Computed values

formula	case	functional	remark	shortest S-Si distance [Å]	shortest S-Ti distance [Å]	Bader charge of the S solute [e]	expansion normal to the boundary, relative to the clean one [Å]
S substituting for Ti at the (101) twin boundary in C54 TiSi2	2.49 solute atoms per square nanometre, a-axis shortest, c-axis longest	r²SCAN	the solute changed the boundary's structure	2.23	2.57	-1.37	0.13